First-principles data

## otherwise H-covered Si(110), band of the antisymmetric C-H stretch of CH3 bonded to Si (2 modes per cell) at the reacting site after the step SiH3CH3(g) → SiH2CH3* + H* (at two bonded surface atoms (bare Ge and bare Ge)), 1.3 nm² cell
r²SCAN+rVV10 results
remark: the product may have lower forms
lowest harmonic normal-mode frequency within the band: 3101 cm-1
harmonic vibrational frequency of the band's highest mode: 3106 cm-1

## H interstitial near the amorphous Al$_2$O$_3$/amorphous SiO$_2$ interface, amorphous SiO$_2$ layer, 0.7 Å away from interface 1, bonded to 1 oxygen when the charge is +1 and to 2 aluminum when it is -1, Fermi level at the top of the valence band of amorphous Al$_2$O$_3$, with respect to H$_2$ molecules
r²SCAN results
remark: one site in one model; its depth differs with its charge; not checked against measurements
defect formation energy in charge state -1: 3.45 eV

## adsorbate-free Re(0001) surface, ordered monolayer of the amine C12H27N (R-NH2 → RNH2*, R = dodecyl), areal density 3.81 nm⁻², 1-molecule supercell
BEEF-vdW on rev-vdW-DF2 geometries results
remark: this kind of calculation missed its lab check; such changes were mostly too negative
work function difference (coated minus uncoated): -2.66 eV

## BCl3 adsorbed on hydroxylated MgO(111), with 13.1 bridging OH per nm², coverage 1.09 per nm², intact
ωB97M-V//r²SCAN+rVV10 results
remark: not checked against measurements; a bond of the surface opens
adsorption energy (negative if bound): -1.85 eV

## gaseous Fe(CO)4, name: tetracarbonyliron
binary-encounter-Bethe (BEB) theory on G0W0 levels//ωB97X-D3(BJ) results
remark: not checked against measurements; a ground state's spin is unsure
total electron-impact ionization cross section at 50 eV: 13.7 Å²
total electron-impact ionization cross section at 70 eV: 15.5 Å²
total electron-impact ionization cross section at 100 eV: 16.0 Å²
total electron-impact ionization cross section at 200 eV: 14.1 Å²
total electron-impact ionization cross section at 500 eV: 9.13 Å²
total electron-impact ionization cross section at 1000 eV: 5.77 Å²

## metal-insulator-metal stack of monoclinic (010) HfO$_2$ with (001) TiN electrodes, added Al atom (bonded to 1 O at 1.84 Å and 4 N at 2.03 to 2.12 Å; 0.4 Å outside the electrode's outer plane) at Al on Ti's site (0.4 Å outside the electrode's outer plane) in a stack
PBEsol ΔSCF on r²SCAN geometries results
remark: atoms' shifts narrowly missed their lab check; one small model of the interface; the stack has a lower, rebuilt form; the oxide's binding energies are probably too high
Al 2p BE (vs. E$_F$, calibrated to one measured line): 74.63 eV

## Pt(MeCp)Me3 adsorbed on θ-TaN(0001), with a full layer of NH in the places of the next N, molecular adsorption, coverage 1.12 nm⁻²
r²SCAN+rVV10 results
remark: an idealized termination
q$_{ads}$ (Bader, net): -0.01 e
Δφ upon adsorption: 0.08 eV

## amorphous phase of WO$_3$, reaction W-O + H2O → W-OH + H-O of one molecule with one W-O bond, for one representative 1.83 Å W–O bond, attacked W coordinated by 6 O, leaving O by 2 W, W–O–W angle 112°
transition-state theory on r²SCAN+rVV10 results
remark: not checked against measurements; a learned potential made the glass; other bonds change too; its cells are open ones, with large voids; may be several orders of magnitude too high; the search is unsure in glasses with a metal; includes the molecule's move from another atom, where it may react more easily; the attacked bond doesn't fully break; no tunnelling or back reaction
base-10 logarithm of the unimolecular rate constant in s⁻¹ for reaction of the pre-reactive complex at 25 °C: -13.8